DFT results

| Compound | Symmetry | Case | Theory | DOS within ~0.4 eV of EF [states/eV per atom] |
|---|---|---|---|---|
| MgPd₅Te | P4/mmm, tetragonal | - | DFT-PBEsol | 0.287 |
| Hf2TiNbN4 | I-4m2 | neutral N vacancy (next to 3 Hf, 1 Nb and 2 Ti), 32-atom cell | DFT (r2SCAN) | 0.410 |